When La2Ta2O7F2 (C2/m) is calculated with r2SCAN + spin-orbit coupling, the spin splitting ΔE_VB is 0.00 meV, the valence-band spin-splitting coefficient α is 0.00 eV Å, the conduction band spin-splitting energy is 0.00 meV and the spin-splitting coefficient α_CB is 0.00 eV Å. When SrCu2GeSe4 (Pmn21) is calculated with r2SCAN + spin-orbit coupling, the spin splitting ΔE_VB is 14 meV and the conduction band spin-splitting energy is 0.00 meV. When C5H9NO6S (P-1) is calculated with r2SCAN + spin-orbit coupling, the spin splitting ΔE_VB is 0.00 meV, the valence-band spin-splitting coefficient α is 0.00 eV Å, the conduction band spin-splitting energy is 0.00 meV and the spin-splitting coefficient α_CB is 0.00 eV Å. We ran r2SCAN + spin-orbit coupling on C24H22K2O12P4 (P-1) and found that its spin splitting ΔE_VB is 0.00 meV, its valence-band spin-splitting coefficient α is 0.00 eV Å, its conduction band spin-splitting energy is 0.00 meV and its spin-splitting coefficient α_CB is 0.00 eV Å. We ran r2SCAN + spin-orbit coupling on Sr2GaPaO6 (P21/c) and found that its spin splitting ΔE_VB is 0.00 meV, its valence-band spin-splitting coefficient α is 0.00 eV Å, its conduction band spin-splitting energy is 0.00 meV and its spin-splitting coefficient α_CB is 0.00 eV Å. We ran r2SCAN + spin-orbit coupling on RbBaCuCl4 (P21/m) and found that its spin splitting ΔE_VB is 0.00 meV, its valence-band spin-splitting coefficient α is 0.00 eV Å, its conduction band spin-splitting energy is 0.00 meV and its spin-splitting coefficient α_CB is 0.00 eV Å. When Cd[B(OH)4]2·2H2O (P2/c) is calculated with r2SCAN + spin-orbit coupling, the spin splitting ΔE_VB is 0.00 meV, the valence-band spin-splitting coefficient α is 0.00 eV Å, the conduction band spin-splitting energy is 0.00 meV and the spin-splitting coefficient α_CB is 0.00 eV Å. When Li2CeS3 (C2/m) is calculated with r2SCAN + spin-orbit coupling, the spin splitting ΔE_VB is 0.00 meV, the valence-band spin-splitting coefficient α is 0.00 eV Å, the conduction band spin-splitting energy is 0.00 meV and the spin-splitting coefficient α_CB is 0.00 eV Å. When Rb2LaNpO6 (Fm-3m) is calculated with r2SCAN + spin-orbit coupling, the spin splitting ΔE_VB is 0.00 meV, the valence-band spin-splitting coefficient α is 0.00 eV Å, the conduction band spin-splitting energy is 0.00 meV and the spin-splitting coefficient α_CB is 0.00 eV Å. We ran r2SCAN + spin-orbit coupling on Cs2GeTe4 (Pnma) and found that its spin splitting ΔE_VB is 0.00 meV, its valence-band spin-splitting coefficient α is 0.00 eV Å, its conduction band spin-splitting energy is 0.00 meV and its spin-splitting coefficient α_CB is 0.00 eV Å. When Na2Li3AuO4 (C2/m) is calculated with r2SCAN + spin-orbit coupling, the spin splitting ΔE_VB is 0.00 meV, the valence-band spin-splitting coefficient α is 0.00 eV Å, the conduction band spin-splitting energy is 0.00 meV and the spin-splitting coefficient α_CB is 0.00 eV Å. When LiAgCl2 (I-42d) is calculated with r2SCAN + spin-orbit coupling, the spin splitting ΔE_VB is 12 meV, the valence-band spin-splitting coefficient α is 0.09 eV Å and the conduction band spin-splitting energy is 0.00 meV. When Cs2NaPCl6 (Fm-3m) is calculated with r2SCAN + spin-orbit coupling, the spin splitting ΔE_VB is 0.00 meV, the valence-band spin-splitting coefficient α is 0.00 eV Å, the conduction band spin-splitting energy is 0.00 meV and the spin-splitting coefficient α_CB is 0.00 eV Å. When C17H14CuN3S (P-1) is calculated with r2SCAN + spin-orbit coupling, the spin splitting ΔE_VB is 0.00 meV, the valence-band spin-splitting coefficient α is 0.00 eV Å, the conduction band spin-splitting energy is 0.00 meV and the spin-splitting coefficient α_CB is 0.00 eV Å. When C12H14O6 (P21/c) is calculated with r2SCAN + spin-orbit coupling, the spin splitting ΔE_VB is 0.00 meV, the valence-band spin-splitting coefficient α is 0.00 eV Å, the conduction band spin-splitting energy is 0.00 meV and the spin-splitting coefficient α_CB is 0.00 eV Å. When AgZn2F5 (Cmcm) is calculated with r2SCAN + spin-orbit coupling, the spin splitting ΔE_VB is 0.00 meV, the valence-band spin-splitting coefficient α is 0.00 eV Å, the conduction band spin-splitting energy is 0.00 meV and the spin-splitting coefficient α_CB is 0.00 eV Å. We ran r2SCAN + spin-orbit coupling on K2NaGaSb2 (Ibam) and found that its spin splitting ΔE_VB is 0.00 meV, its valence-band spin-splitting coefficient α is 0.00 eV Å, its conduction band spin-splitting energy is 0.00 meV and its spin-splitting coefficient α_CB is 0.00 eV Å. When Bi2CdO6 (P321) is calculated with r2SCAN + spin-orbit coupling, the spin splitting ΔE_VB is 18 meV and the conduction band spin-splitting energy is 0.00 meV. We ran r2SCAN + spin-orbit coupling on Y2TeS2 (Immm) and found that its spin splitting ΔE_VB is 0.00 meV, its valence-band spin-splitting coefficient α is 0.00 eV Å, its conduction band spin-splitting energy is 0.00 meV and its spin-splitting coefficient α_CB is 0.00 eV Å. We ran r2SCAN + spin-orbit coupling on K4Zn2GeSi (Amm2) and found that its spin splitting ΔE_VB is 0.00 meV, its valence-band spin-splitting coefficient α is 0.05 eV Å and its conduction band spin-splitting energy is 0.00 meV. When cadmium oxide (CdO) (P3m1) is calculated with r2SCAN + spin-orbit coupling, the spin splitting ΔE_VB is 0.00 meV, the valence-band spin-splitting coefficient α is 0.38 eV Å, the conduction band spin-splitting energy is 0.00 meV and the spin-splitting coefficient α_CB is 0.24 eV Å. When AsSeCl (P3m1) is calculated with r2SCAN + spin-orbit coupling, the spin splitting ΔE_VB is 120 meV, the conduction band spin-splitting energy is 14 meV and the spin-splitting coefficient α_CB is 0.53 eV Å. When K7NbP4 (Pmn21) is calculated with r2SCAN + spin-orbit coupling, the spin splitting ΔE_VB is 0.00 meV and the conduction band spin-splitting energy is 0.00 meV. We ran r2SCAN + spin-orbit coupling on Na2LiAsBr6 (R3) and found that its spin splitting ΔE_VB is 20 meV, its conduction band spin-splitting energy is 22 meV and its spin-splitting coefficient α_CB is 0.16 eV Å. We ran r2SCAN + spin-orbit coupling on LaAuOTe (Cmme) and found that its spin splitting ΔE_VB is 0.00 meV, its valence-band spin-splitting coefficient α is 0.00 eV Å, its conduction band spin-splitting energy is 0.00 meV and its spin-splitting coefficient α_CB is 0.00 eV Å. When Tl2BiF5 (Immm) is calculated with r2SCAN + spin-orbit coupling, the spin splitting ΔE_VB is 0.00 meV, the valence-band spin-splitting coefficient α is 0.00 eV Å, the conduction band spin-splitting energy is 0.00 meV and the spin-splitting coefficient α_CB is 0.00 eV Å. We ran r2SCAN + spin-orbit coupling on Cs2K2Cd3O5 (P-1) and found that its spin splitting ΔE_VB is 0.00 meV, its valence-band spin-splitting coefficient α is 0.00 eV Å, its conduction band spin-splitting energy is 0.00 meV and its spin-splitting coefficient α_CB is 0.00 eV Å. When K2PbHgO4 (P2/m) is calculated with r2SCAN + spin-orbit coupling, the spin splitting ΔE_VB is 0.00 meV, the valence-band spin-splitting coefficient α is 0.00 eV Å, the conduction band spin-splitting energy is 0.00 meV and the spin-splitting coefficient α_CB is 0.00 eV Å. When Lu2GeO5 (P21/c) is calculated with r2SCAN + spin-orbit coupling, the spin splitting ΔE_VB is 0.00 meV, the valence-band spin-splitting coefficient α is 0.00 eV Å, the conduction band spin-splitting energy is 0.00 meV and the spin-splitting coefficient α_CB is 0.00 eV Å. When C12H16Cl2N2O (P-1) is calculated with r2SCAN + spin-orbit coupling, the spin splitting ΔE_VB is 0.00 meV, the valence-band spin-splitting coefficient α is 0.00 eV Å, the conduction band spin-splitting energy is 0.00 meV and the spin-splitting coefficient α_CB is 0.00 eV Å. We ran r2SCAN + spin-orbit coupling on Ba3Te2F2 (C2/m) and found that its spin splitting ΔE_VB is 0.00 meV, its valence-band spin-splitting coefficient α is 0.00 eV Å, its conduction band spin-splitting energy is 0.00 meV and its spin-splitting coefficient α_CB is 0.00 eV Å. When BaAs2O6 (P-31m) is calculated with r2SCAN + spin-orbit coupling, the spin splitting ΔE_VB is 0.00 meV, the valence-band spin-splitting coefficient α is 0.00 eV Å, the conduction band spin-splitting energy is 0.00 meV and the spin-splitting coefficient α_CB is 0.00 eV Å.